DFT results

| crystal | case | theory | remark | length of the shortest aluminum–nickel bond [Å] | length of the longest aluminum–nickel bond [Å] | lower end of the Al–Al bond-length range [Å] | maximum bond distance r_max(Al–Al) [Å] | bond length between surface Al and adsorbate F [Å] |
|---|---|---|---|---|---|---|---|---|
| clean NiAl(110) | surface Al atom (bonded to 6 Ni and 3 Al, and to F of the adsorbate; 0.2 Å above the adsorbate-free surface's top heavy atom) beside reacted ClF3 (split into Cl (on Al and Ni) and 3 × F (on Al)), coverage 1.08 × 10¹⁴ cm⁻² | r2SCAN+rVV10 | other products may be lower | 2.46 | 2.64 | 2.92 | 2.96 | 1.68 |